Simulation summary

Q: What does HSE06 hybrid DFT give for tetragonal Al2 Co1 Fe1 Ir2 Mn2 [P$\bar{4}$m2, #115] (remark: doubtful: the cell's symmetry or starting geometry may have kept it from a lower structure)?
A: The density of states within about 0.4 eV of the Fermi level is 0.319 states/eV per atom and the spin polarisation near the Fermi level is -18.71 %.

Q: What does HSE12s give for monoclinic Al1 Ga2 Ir2 La1 Y1 [Cm, #8] (2 + 2 superlattice)?
A: The density of states within about 0.4 eV of the Fermi level is 0.406 states/eV per atom.

Task: estimate the DFT (PBEsol) result for tetragonal ordered Co$_3$Al$_{0.5}$Ga$_{0.5}$ [P4/mmm, #123] (1 + 1 superlattice).
Answer: density of states within about 0.4 eV of the Fermi level 1.303 states/eV per atom, spin polarisation near the Fermi level -60.68 % and largest spin moment on one atom 1.607 μB

Task: estimate the r2SCAN meta-GGA result for Sc3TiNiPt [P4/mmm] (1 + 1 superlattice) (remark: doubtful: the cell isn't fully relaxed).
Answer: density of states within about 0.4 eV of the Fermi level 0.696 states/eV per atom and largest spin moment on one atom 1.190 μB

Task: estimate the r2SCAN meta-GGA result for tetragonal Cr1 Mn1 [P4/nmm, #129] (2 + 2 superlattice).
Answer: density of states within about 0.4 eV of the Fermi level 1.176 states/eV per atom

Q: What does SG4 give for tetragonal Mo1 Pd2 [I4/mmm, #139]?
A: The density of states within about 0.4 eV of the Fermi level is 0.744 states/eV per atom.

Q: What does r²SCAN+D3(BJ) give for 1T-VTe2 [P-3m1]?
A: The density of states within about 0.4 eV of the Fermi level is 0.675 states/eV per atom, the spin polarisation near the Fermi level is 71.59 % and the largest spin moment on one atom is 1.572 μB.

Task: estimate the revTPSS result for cubic Al3 La1 Ru1 [Pm$\bar{3}$m, #221].
Answer: density of states within about 0.4 eV of the Fermi level 0.300 states/eV per atom